DFT results

## MgCdZn$_3$O$_5$ [Cm], neutral $\mathrm{Mg_{i}}$, 30-atom host supercell, chemical potentials taken from the elemental phases
r2SCAN meta-GGA results
formation energy: 0.41 eV

## LaPtNi$_3$Pd [Imma]
r2SCAN meta-GGA results
volume: 15.8 Å³ per atom

## Pb$_5$HgTe$_6$ [C2/m], neutral $\mathrm{V_{Pb}}$ (site 3 of 3), 36-atom host supercell, chemical potentials taken from the elemental phases
optB86b-vdW results
remark: doubtful: it includes the strain energy of another functional's geometry
formation energy: 1.82 eV

## Mg2MnCl6, neutral Mn-on-Mg antisite in a sheet, 27-atom cell
HSE06 hybrid DFT results
height between the outermost atoms: 2.771 Å
mean outward shift of the defect site's first shell of neighbours: 0.033 Å
largest shift of a host atom: 0.034 Å

## BaMnP$_2$Se$_8$ [P$\bar{3}$], (11$\bar{2}$0) facet, t$_{film}$ = 9.1 Å
HSE12s results
remark: doubtful
ionization potential: 5.82 eV

## TiWB$_2$ [Pmc2$_1$]
HSE06 hybrid DFT results
theoretical band gap: 0.00 eV

## La$_2$Pd$_3$Ga$_4$Sn [P$\bar{4}$m2], neutral $\mathrm{H_{i}}$, 30-atom host supercell, chemical potentials taken from the elemental phases
MS1 results
remark: doubtful: it includes the strain energy of another functional's geometry
formation energy: -0.06 eV

## Ca$_2$Pt$_3$InGa$_4$ [P$\bar{4}$m2], neutral $\mathrm{In_{Ca}}$, 30-atom host supercell, chemical potentials taken from the elemental phases
HSE06 hybrid DFT results
remark: doubtful: it includes the strain energy of another functional's geometry
formation energy: 2.32 eV